Computed values

The neutral V_Si defect in trigonal SiO₂ [P3₁21, no. 152] (27-atom cell, Si-rich) was studied in PET-OMat-S (machine-learned potential), where its formation energy equals 15.95 eV.